Computed values

| crystal | symmetry | system | method | remark | result |
|---|---|---|---|---|---|
| KScSn2O6 | P4/mmm, No. 123 | - | PBEsol | - | directionally averaged hole effective mass (harmonic mean) 1.460 m_e |
| Ge2SiN4 | P21/m, No. 11 | (001)-plane biaxial strain: +3% | HSE06@PBE | - | computed band gap 4.09 eV |
| Bi7AsS4 | P3m1 | - | SevenNet-0 (machine-learned potential) | doubtful: it includes the strain energy of another functional's geometry | E_f -0.11 eV/atom |
| In2CS | R3m, No. 160 | (0001)-plane biaxial strain: -1% | PBEsol | - | energy difference ΔE with respect to the unstrained lattice 2.522 meV atom⁻¹; average in-plane stress (tensile positive) -1.888 GPa |
| ZnPbPAs | I212121, No. 24 | - | PBE | - | cell volume per atom 26.2 Å³ per atom |
| rock salt lithium chloride | - | (110)-plane biaxial strain: +2.4% | PBE+D2 | - | CBM effective mass 0.47 m_e |
| FeCoPdMn | Pmmm, No. 47 | - | SevenNet-l3i5 (machine-learned potential) | doubtful: it relaxed to a cell whose proportions differ from the given one's by over 8% | cell volume per atom 13.3 Å³ per atom |
| Cd6Se5Te | Cm, No. 8 | +1.6% (100) biaxial strain, out-of-plane dimension fixed | LDA | - | mean nearest-neighbor separation 2.646 Å; minimum first-shell distance around Te 2.764 Å; longest Te–neighbour distance in the first coordination sphere 2.795 Å |
| La2AlAs3 | P-6m2 | - | PBEsol | - | near-Fermi-level density of states (DOS, window half-width ≈ 0.2 eV) 0.505 states/eV per atom |
| Mo4AlSe8 | R3m, No. 160 | - | SCAN | doubtful: it includes the strain energy of another functional's geometry | relative energy vs. the F-43m polymorph -9.96 meV atom⁻¹ |
| WC (tungsten monocarbide) | P63mc, No. 186 | (0001)-plane biaxial strain: +2.4% | LDA | - | strain component in the direction normal to (0001) -1.753 % |
| scheelite-type sodium lanthanum double tungstate | I-4, No. 82 | +3% strain along the [001] axis, no transverse cell relaxation | PBE | - | CBM effective mass 1.78 m_e |